| Compound | Space group | Case | Functional | Result | experimental value |
|---|---|---|---|---|---|
| Bi4SSe5 | - | atomically thin sheet | PBE0@PBE | calculated band gap 2.1 eV | - |
| MgSiO3 | No. 12 | (100) plane strained biaxially by +3% | DFT (LDA) | lattice constant a 12.03 Å; lattice constant b 2.970 Å; lattice constant c 5.736 Å; density 3.327 g/cm³; mean distance to the nearest neighbour 1.715 Å; shortest distance from Si to its first shell of neighbours 1.605 Å | unstrained MgSiO3 (enstatite, Pbca): density = 3.19 g/cm³ (initial density before shock) |
| lead mercury selenide (Pb2Hg3Se5) | No. 119 | - | DFT-PBEsol | density 7.217 g/cm³; mean distance to the nearest neighbour 2.743 Å; lattice constant a 4.442 Å; lattice constant c 32.91 Å; mean distance from the Se site to its 4 nearest neighbours 2.769 Å | - |
| Sc2InGa3N6 | Pm | +2% biaxial strain in the (001) plane | PET-OMAD-S (machine-learned potential) | volume 11 Å³ per atom | - |